DFT results

GaAl2PSb2 in Imm2 by MS-PBEl => electron effective mass 0.19 m_e
CdTe (110) surface in Pbca, 9.0 Å film by HSE06 => avg. NN distance r_NN 2.781 angstrom, slab thickness between the outermost nuclei 7.559 angstrom, shortest interatomic distance d_min 2.720 angstrom
Ag5Pd2 in P-1, neutral Ag vacancy (V_Ag) (next to 6 Ag and 6 Pd), 28-atom cell, Ag-rich by PBEsol => formation energy E_f 1.45 eV
Li3ClI2 in Imm2 by BEEF-vdW => calculated bandgap 4.39 eV
beta-AuTi3 in Pm-3n, Pd-for-Ti substitution (Pd_Ti), 1 in 24 by r2SCAN+rVV10 => substitutional energy -0.36 eV
VMoPt14 in P4/mmm, neutral H interstitial, 32-atom cell by HSE06 => density of states within about 0.4 eV of the Fermi energy 0.632 states/eV per atom, spin polarization near the Fermi level 10.39 %, net spin magnetic moment per cell 3.023 μB, highest spin moment of any atom 1.889 μB
Sr2AlNbO6 in Fm-3m, Fe substituting for Nb, 1 in 4 by MGGAC => calculated widest DOS gap near the Fermi level E_F 1.198 eV, calculated gap between the highest occupied and lowest unoccupied levels 1.097 eV
Ag3AsO4 in R3c by MACE-MPA-0 (machine-learned potential) => E_f -0.76 eV atom⁻¹; vs measured: Ag3AsO4 (cubic, P-43n): formation enthalpy = -634 kJ/mol (298 K)
Sb2OS2 in Cmc21, (100) surface, 3.9 Å film by PBEsol => specific surface energy 0.22 J m-2
AlNi (11-20) surface in P3m1, 6.8 Å film by MACE-MPA-0 (machine-learned potential) => specific surface energy 1.38 J m-2
CaCu3PdZn2 in Fmm2 by PET-OMAD-S (machine-learned potential) => speed of sound (shear waves, polycrystal) 2.187 km/s, Debye temperature derived from elastic moduli 298.4 K
LaPSc (100) surface in I4/mmm, 6.3 Å film by rev-vdW-DF2 => work function 3.16 eV
Ir2Rh3Ni2 in P-1 by HISS => cell volume per atom 12.7 A^3/atom
VRu2Ga in Fm-3m by r²SCAN => density of states within about 0.4 eV of the Fermi energy 0.222 states/eV per atom
AlGa2InO6 in R-3, neutral Al vacancy (V_Al), 40-atom cell, from the pure elements by r²SCAN => formation energy E_f 13.40 eV
GePt2 in P31m, Be-for-Ge substitution (Be_Ge) (site 1 of 2), 1 in 9 by N12 (remark: doubtful: it includes the strain energy of another functional's geometry) => substitutional energy 0.11 eV
Ge2LaNi2Zr in P-3m1, neutral Ni vacancy (V_Ni), 24-atom cell by HSE06 => density of states within about 0.4 eV of the Fermi energy 0.372 states/eV per atom
BaAg2Bi2 in P4/nmm, (100) surface, 9.9 Å film by r²SCAN => density of states within about 0.2 eV of the Fermi energy 0.464 states/eV per atom
BaAg4As2 in P42/mnm, (001) surface, 6.4 Å film by HISS => density of states within about 0.2 eV of the Fermi energy 0.200 states/eV per atom
CaNb2O6 (010) surface in C2/m, 7.6 Å film by PBEsol => specific surface energy 0.86 J m-2
Ni7Pd3 in P-6m2, Zn-for-Ni substitution (Zn_Ni) (site 4 of 4), 14.3% Zn by BEEF-vdW => density of states within about 0.4 eV of the Fermi energy 1.384 states/eV per atom, spin polarization near the Fermi level -52.96 %, net spin magnetic moment per cell 3.795 μB, highest spin moment of any atom 0.750 μB
C2CdCoO6 in R-3, S-for-O substitution (S_O), 1 in 24 by PBEsol => net spin magnetic moment per cell 12 μB, highest spin moment of any atom 2.564 μB
O2Sr (100) surface in Immm, 6.3 Å film by optB88-vdW => conduction band minimum below the vacuum level 1.58 eV
FeSi3Zr3 in C2/m by AM05 => density of states within about 0.4 eV of the Fermi energy 0.552 states/eV per atom
Nb2AsP in C2, neutral As vacancy (site 2 of 2), 36-atom cell, from the pure elements by r²SCAN (remark: doubtful) => formation energy E_f 3.79 eV
MgInVCl6 in P312, (11-20) surface, 6.3 Å film by HSE06 => ionization energy 7.33 eV
BHf4N4Zr in I4/m by PET-MAD-S 1.6 (machine-learned potential) => bulk elastic modulus 212 GPa
AsBr6Fr2Na (110) surface in Fm-3m, 11.7 Å film by PBEsol => ionization energy 6.00 eV
CdPb4S4Te in Immm by HSE06 => E_f -0.49 eV atom⁻¹
Ru3Ti2Zr in P4/mmm by PBEsol => E_f -0.68 eV atom⁻¹
AuCNi3 in Pm-3m by MS-PBEl => density of states within about 0.4 eV of the Fermi energy 0.912 states/eV per atom, spin polarization near the Fermi level -13.53 %, highest spin moment of any atom 0.244 μB
Al2As5GaIn2 in I-4m2, Zn-for-Al substitution (Zn_Al), 1 in 6 by PET-OMat-S+D3(BJ) (machine-learned potential) => substitutional energy 0.82 eV